formula	space group	method	result
TiTaVO6	P42nm, #102	r²SCAN+U	rms thermal displacement of Ti atoms parallel to c at 298 K 0.071 Å; rms vibrational amplitude of titanium in a direction perpendicular to c at 298 K 0.084 Å; rms thermal displacement of Ta atoms parallel to c at 298 K 0.064 Å; rms vibrational amplitude of tantalum in a direction perpendicular to c at 298 K 0.073 Å; rms thermal displacement of V atoms parallel to c at 298 K 0.055 Å; rms vibrational amplitude of vanadium in a direction perpendicular to c at 298 K 0.063 Å
MgCr2V2S8	Imm2	r2SCAN	Mg a-axis RMS displacement at 298 K 0.103 Å; RMS atomic displacement (Mg, b axis, 298 K) 0.097 Å; rms thermal displacement of Mg atoms parallel to c at 298 K 0.098 Å; Cr a-axis RMS displacement at 298 K 0.098 Å; RMS atomic displacement (Cr, b axis, 298 K) 0.084 Å; rms thermal displacement of Cr atoms parallel to c at 298 K 0.095 Å
CoB	Pnma	r2SCAN	Co a-axis RMS displacement at 298 K 0.057 Å; RMS atomic displacement (Co, b axis, 298 K) 0.054 Å; rms thermal displacement of Co atoms parallel to c at 298 K 0.050 Å; B a-axis RMS displacement at 298 K 0.067 Å; RMS atomic displacement (B, b axis, 298 K) 0.060 Å; rms thermal displacement of B atoms parallel to c at 298 K 0.063 Å
BaPdIrO6	P312	r2SCAN	rms thermal displacement of Ba atoms parallel to c at 298 K 0.078 Å; rms vibrational amplitude of barium in a direction perpendicular to c at 298 K 0.106 Å; rms thermal displacement of Pd atoms parallel to c at 298 K 0.082 Å; rms vibrational amplitude of palladium in a direction perpendicular to c at 298 K 0.067 Å; rms thermal displacement of Ir atoms parallel to c at 298 K 0.082 Å; rms vibrational amplitude of iridium in a direction perpendicular to c at 298 K 0.066 Å